Simulation summary

* amorphous InGaZnO4 of low density (5.24 g/cm³), O atom (bonded to 1 Ga and 3 Zn; to 1 Ga and 2 Zn without the defect; 2.58 Å from the defect) at an O vacancy holding two H (charge 0; as two H on metals; the missing O was bonded to 2 In and 2 Zn; nearest metals In at 1.9 Å, In at 2.2 Å, Zn at 2.3 Å, Zn at 2.3 Å and Ga at 3.4 Å): LAK on r2SCAN geometries (remark: such values missed their lab check; a learned potential made the glass) NQCC C_Q for ¹⁷O 3.56 MHz
* amorphous In-Ga-Zn oxide (In:Ga:Zn = 3:1:2), O atom (bonded to 1 In, 1 Ga and 1 Zn; 3.71 Å from the defect) at interstitial H (charge +1; as a hydroxyl; nearest metals Zn at 2.5 Å, In at 2.7 Å, Ga at 2.8 Å, Ga at 3.0 Å and In at 3.1 Å): r²SCAN (remark: such values missed their lab check; a learned potential made the glass; the structure isn't a minimum in HSE06) NQCC C_Q for ¹⁷O 5.51 MHz, quadrupolar asymmetry 0.49
* In<sub>2</sub>O<sub>3</sub> in the amorphous phase, O atom (bonded to 3 In at 2.09 to 2.25 Å), quenched structure 1, no defects: r2SCAN with semicore states (remark: such values missed their lab check; a learned potential made the glass) NQCC C_Q for ¹⁷O 4.96 MHz
* amorphous In-Ga-Zn oxide (In:Ga:Zn = 3:1:1), O atom (bonded to 3 In and 1 Ga at 2.00 to 2.34 Å), defect-free, quenched sample 4: r2SCAN with semicore states (remark: such values missed their lab check; a learned potential made the glass; the sign means little, as η is near 1) NQCC C_Q for ¹⁷O -1.08 MHz
* amorphous mixed oxide of indium, gallium and zinc in the atomic proportions 1:3:6, O atom (bonded to 1 Ga and 2 Zn; 1.71 Å from the defect) at interstitial H (charge +1; as a hydroxyl; nearest metals Zn at 2.4 Å, Ga at 2.4 Å, Ga at 2.5 Å, Ga at 2.5 Å and Zn at 2.6 Å): LAK on r2SCAN geometries (remark: such values missed their lab check; a learned potential made the glass; includes a lasting rearrangement of the glass) NQCC C_Q for ¹⁷O 4.71 MHz
* amorphous mixed oxide of indium, gallium and zinc in the atomic proportions 1:1:2, O atom (bonded to 1 In, 1 Ga and 1 Zn; 3.50 Å from the defect) at an O vacancy (charge +2; the missing O was bonded to 2 In and 2 Zn; nearest metals Zn at 2.1 Å, In at 2.1 Å, In at 2.5 Å, Zn at 2.7 Å and Zn at 3.3 Å): r²SCAN (remark: such values missed their lab check; a learned potential made the glass) NQCC C_Q for ¹⁷O 4.90 MHz, quadrupolar asymmetry 0.64
* amorphous GaZnO_x (Ga/Zn = 1/2), O atom (bonded to 2 Ga and 1 Zn; to 3 Ga without the defect; 2.83 Å from the defect) at an O vacancy holding one H (charge +1; as H on metal; the missing O was bonded to 2 Ga and 2 Zn; nearest metals Ga at 1.7 Å, Zn at 2.5 Å, Zn at 2.7 Å, Zn at 3.4 Å and Ga at 3.6 Å): HSE06 on r2SCAN geometries (remark: such values missed their lab check; a learned potential made the glass; includes a lasting rearrangement of the glass) NQCC C_Q for ¹⁷O 5.33 MHz
* amorphous mixed oxide of indium, gallium and zinc in the atomic proportions 2:2:1, O atom (bonded to 1 In and 2 Ga; 3.74 Å from the defect) at interstitial H (charge -1; as H on metal; nearest metals Ga at 1.8 Å, In at 2.0 Å, In at 2.7 Å, In at 3.0 Å and Ga at 3.0 Å): HSE06 on r2SCAN geometries (remark: such values missed their lab check; a learned potential made the glass; usually not the lowest form at this charge) NQCC C_Q for ¹⁷O 5.92 MHz
* amorphous mixed oxide of indium, gallium and zinc in the atomic proportions 1:2:1, O atom (bonded to 2 Ga and 2 Zn; 3.61 Å from the defect) at interstitial H (charge -1; as H on metal; nearest metals Ga at 1.7 Å, Zn at 1.7 Å, Ga at 2.5 Å, Zn at 2.7 Å and Ga at 3.0 Å): HSE06 on r2SCAN geometries (remark: such values missed their lab check; a learned potential made the glass; usually not the lowest form at this charge; includes a lasting rearrangement of the glass; the sign means little, as η is near 1) NQCC C_Q for ¹⁷O 3.93 MHz
* amorphous InGaO_x (In/Ga = 3/1), O atom (bonded to 2 In and 1 Ga; 2.65 Å from the defect) at an O vacancy holding two H (charge 0; as two H on metals; the missing O was bonded to 2 In and 2 Ga; nearest metals Ga at 2.1 Å, In at 2.1 Å, Ga at 2.2 Å, In at 2.5 Å and Ga at 3.3 Å): LAK on r2SCAN geometries (remark: such values missed their lab check; a learned potential made the glass) NQCC C_Q for ¹⁷O 4.99 MHz
* amorphous In-Zn oxide (In:Zn = 1:2), O atom (bonded to 1 In and 3 Zn; 3.17 Å from the defect) at interstitial H (charge +1; as a hydroxyl; nearest metals Zn at 2.5 Å, In at 2.5 Å, In at 2.7 Å, In at 2.7 Å and In at 2.8 Å): LAK on r2SCAN geometries (remark: such values missed their lab check; a learned potential made the glass) NQCC C_Q for ¹⁷O 1.84 MHz
* amorphous mixed oxide of indium, gallium and zinc in the atomic proportions 4:2:3, O atom (bonded to 1 Ga and 2 Zn; 2.89 Å from the defect) at interstitial H (charge -1; as H on metal; nearest metals In at 1.9 Å, In at 1.9 Å, Ga at 2.8 Å, Ga at 2.9 Å and In at 3.2 Å): LAK on r2SCAN geometries (remark: such values missed their lab check; a learned potential made the glass; usually not the lowest form at this charge; the sign means little, as η is near 1) NQCC C_Q for ¹⁷O -4.73 MHz
* amorphous Ga-Zn oxide (Ga:Zn = 1:1), O atom (bonded to 1 Ga and 3 Zn at 1.83 to 2.20 Å), defect-free, quenched sample 2: r2SCAN with semicore states (remark: such values missed their lab check; a learned potential made the glass) NQCC C_Q for ¹⁷O -1.41 MHz
* amorphous mixed oxide of indium, gallium and zinc in the atomic proportions 5:1:6, O atom (bonded to 2 In and 2 Zn; 3.45 Å from the defect) at interstitial H (charge +1; as a hydroxyl; nearest metals In at 2.5 Å, In at 2.7 Å, In at 2.7 Å, Zn at 2.8 Å and Zn at 3.0 Å): HSE06 on r2SCAN geometries (remark: such values missed their lab check; a learned potential made the glass) NQCC C_Q for ¹⁷O 1.96 MHz
* amorphous In-Ga-Zn oxide (In:Ga:Zn = 2:1:3), O atom (bonded to 1 In and 3 Zn; 2.84 Å from the defect) at an O vacancy holding one H (charge +1; as H on metal; the missing O was bonded to 2 In and 1 Zn; nearest metals Zn at 1.8 Å, In at 2.0 Å, In at 2.3 Å, In at 3.3 Å and Zn at 3.5 Å): HSE06 on r2SCAN geometries (remark: such values missed their lab check; a learned potential made the glass) NQCC C_Q for ¹⁷O -2.14 MHz
* amorphous mixed oxide of indium, gallium and zinc in the atomic proportions 2:1:1, O atom (bonded to 2 In and 2 Zn; 3.34 Å from the defect) at interstitial H (charge -1; as a hydroxyl; nearest metals In at 2.5 Å, In at 2.7 Å, Zn at 2.8 Å, Zn at 2.8 Å and In at 2.9 Å): HSE06 on r2SCAN geometries (remark: such values missed their lab check; a learned potential made the glass; the structure isn't a minimum in HSE06; metals trap two of the electrons, and in HSE06 such forms are almost never as stable as charge +1; includes a lasting rearrangement of the glass) NQCC C_Q for ¹⁷O 3.25 MHz
* amorphous In-Ga-Zn oxide (In:Ga:Zn = 10:1:1), O atom (bonded to 2 In and 2 Ga; 3.37 Å from the defect) at interstitial H (charge -1; as H on metal; nearest metals In at 1.8 Å, In at 2.7 Å, In at 2.7 Å, In at 3.1 Å and In at 3.1 Å): LAK on r2SCAN geometries (remark: such values missed their lab check; a learned potential made the glass; usually not the lowest form at this charge; the sign means little, as η is near 1) NQCC C_Q for ¹⁷O 1.36 MHz
* amorphous InGaO_x (In/Ga = 1/5), O atom (bonded to 1 In and 2 Ga at 1.84 to 2.11 Å), quenched structure 1, no defects: LAK on r2SCAN geometries (remark: such values missed their lab check; a learned potential made the glass) NQCC C_Q for ¹⁷O 5.15 MHz
* amorphous InZnO_x (In/Zn = 1/3), O atom (bonded to 1 In and 3 Zn at 1.98 to 2.27 Å), quenched structure 4, no defects: r²SCAN (remark: such values missed their lab check; a learned potential made the glass) NQCC C_Q for ¹⁷O 2.02 MHz, quadrupolar asymmetry 0.68
* amorphous mixed oxide of indium, gallium and zinc in the atomic proportions 1:1:4, O atom (bonded to 2 In and 2 Zn; to 1 In and 3 Zn without the defect; 2.70 Å from the defect) at an O vacancy (charge +2; the missing O was bonded to 2 In, 1 Ga and 1 Zn; nearest metals In at 1.9 Å, Zn at 2.0 Å, Ga at 2.4 Å, In at 2.6 Å and Zn at 3.2 Å): r²SCAN (remark: such values missed their lab check; a learned potential made the glass; the sign means little, as η is near 1) NQCC C_Q for ¹⁷O -2.55 MHz, quadrupolar asymmetry 0.95
* amorphous In-Ga-Zn oxide (In:Ga:Zn = 2:3:1), O atom (bonded to 1 In, 2 Ga and 1 Zn at 1.90 to 2.50 Å), defect-free, quenched sample 1: HSE06 on r2SCAN geometries (remark: such values missed their lab check; a learned potential made the glass) NQCC C_Q for ¹⁷O 3.39 MHz
* amorphous InZnO_x (In/Zn = 1/1), O atom (bonded to 3 In; to 2 In and 1 Zn without the defect; 1.68 Å from the defect) at an O vacancy (charge +2; the missing O was bonded to 4 In; nearest metals In at 2.1 Å, In at 2.3 Å, In at 2.3 Å, In at 2.6 Å and Zn at 3.0 Å): LAK on r2SCAN geometries (remark: such values missed their lab check; a learned potential made the glass) NQCC C_Q for ¹⁷O -3.82 MHz
* amorphous mixed oxide of indium, gallium and zinc in the atomic proportions 1:4:1, O atom (bonded to 2 In, 1 Ga and 1 Zn; 3.62 Å from the defect) at an O vacancy (charge 0; the missing O was bonded to 3 Ga; nearest metals Ga at 1.5 Å, Ga at 1.7 Å, Ga at 2.3 Å, Ga at 3.1 Å and Zn at 3.1 Å): LAK on r2SCAN geometries (remark: such values missed their lab check; a learned potential made the glass) NQCC C_Q for ¹⁷O -3.04 MHz
* amorphous Ga2O3, O atom (bonded to 3 Ga; 2.50 Å from the defect) at an O vacancy holding two H (charge 0; as two H on metals; the missing O was bonded to 3 Ga; nearest metals Ga at 1.7 Å, Ga at 1.9 Å, Ga at 2.1 Å, Ga at 2.9 Å and Ga at 3.2 Å): r²SCAN (remark: such values missed their lab check; a learned potential made the glass) NQCC C_Q for ¹⁷O 5.57 MHz, quadrupolar asymmetry 0.34